{"formula": "Ti8SiC3", "sg": "R-3m", "xc": "r2SCAN+rVV10", "volume per atom [A^3/atom]": 14.7}
{"formula": "ZrPt₂Se₆", "sg": "C2/m, No. 12", "case": "+1.2% biaxial strain in the (001) plane", "xc": "rev-vdW-DF2", "remark": "doubtful: the gap is so narrow that the bands may be inverted", "m_e* [m₀]": 0.50}
{"formula": "Na₂Zn₂GeSn", "sg": "P-6m2, No. 187", "xc": "LDA+U", "calculated electronic band gap [eV]": 0.00}
{"formula": "ZrNbPd₁₂Sb₂", "sg": "I4/mmm, No. 139", "xc": "HSE06", "calculated electronic band gap [eV]": 0.00}
{"formula": "CrGaB₂O₆", "sg": "R-3, No. 148", "case": "+1.5% uniaxial strain along [0001]", "xc": "PBEsol", "remark": "doubtful", "hole effective mass m_h* harmonically averaged over directions [m₀]": 4.039}
{"formula": "MnIrCoSn", "sg": "F-43m, No. 216", "case": "+2% uniaxial strain along [110]", "xc": "MVS", "magnetic moment [Bohr magnetons per atom]": 1.28}
{"formula": "ScMo₅", "sg": "C2/m, No. 12", "xc": "MACE-MPA-0 (machine-learned potential)", "remark": "without LO-TO splitting", "highest optical phonon frequency at Γ [cm^-1]": 268}
{"formula": "β-ZrSi", "xc": "r2SCAN", "formation energy from the elements [eV per atom]": -0.99, "measured": "ZrSi (phase not stated): formation enthalpy = -154.81 kJ/mol (298 K)"}